DFT results

PBEsol on r²SCAN geometries run on ScAl in Pm-3m, no. 221, Co impurity, rich limits set by the pure elements or spontaneous vacancies, ignoring other compounds (remark: the same calculation in r2SCAN missed its lab check; may not be converged with the cell's size; this route is in doubt) finished: equilibrium Ea for Sc-vacancy-assisted diffusion from the ground-state site, Sc-rich = 4.07 eV, equilibrium activation energy for diffusion by the Sc vacancy mechanism, relative to its most stable site (Al-rich limit) = 1.71 eV